{"compound": "amorphous InGaZnO4 with a low mass density of 5.24 g cm⁻³", "system": "O atom (bonded to 4 Zn; 3.85 Å from the defect) at interstitial H (charge +1; as a hydroxyl; nearest metals Ga at 2.4 Å, Zn at 2.5 Å, In at 2.9 Å, Zn at 2.9 Å and Zn at 3.0 Å)", "method": "HSE06 on r²SCAN geometries", "remark": "such values missed their lab check; a learned potential made the glass; includes a lasting rearrangement of the glass", "¹⁷O quadrupolar coupling constant C_Q [MHz]": 1.19}